Calculated properties

We ran DFT (LDA) on a freestanding sheet of skippenite (Bi<sub>2</sub>Se<sub>2</sub>Te) (3 monolayers) and found that its reciprocal of the direction-averaged inverse hole effective mass is 0.499 m_e.
We ran GLLB-SC on a freestanding sheet of WS<sub>2</sub> (tungsten sulfide) in #194 (2 monolayers) and found that its reciprocal of the direction-averaged inverse hole effective mass is 0.878 m_e.
We ran DFT-PBE on HfZrO<sub>4</sub> (hafnium zirconium oxide) in #4 (remark: doubtful) and found that its reciprocal of the direction-averaged inverse hole effective mass is 2.452 m_e.
When a freestanding sheet of AlSe (aluminum selenide) in #12 (number of layers: 1) is calculated with GLLB-SC, the reciprocal of the direction-averaged inverse hole effective mass is 0.806 m_e.
We ran optB88-vdW on a freestanding sheet of HfPtS<sub>2</sub>Se<sub>2</sub> in #6 (number of layers: 1) and found that its reciprocal of the direction-averaged inverse hole effective mass is 0.331 m_e.
We ran DFT-PBE on Zr2SnPtS8 in C2/m (remark: doubtful) and found that its reciprocal of the direction-averaged inverse hole effective mass is 0.726 m_e.
When Ag<sub>4</sub>Ga<sub>4</sub>S<sub>6</sub>TeSe in #1 is calculated with DFT-PBE, the reciprocal of the direction-averaged inverse hole effective mass is 0.306 m_e and the E<sub>mix</sub> (ref. Ag<sub>2</sub>Ga<sub>2</sub>S<sub>3</sub>Se and Ag<sub>2</sub>Ga<sub>2</sub>S<sub>3</sub>Te, both C2) is 2.311 meV/atom.
We ran PW91 on Ti2Pt2GeSi in R3m and found that its reciprocal of the direction-averaged inverse hole effective mass is 0.697 m_e.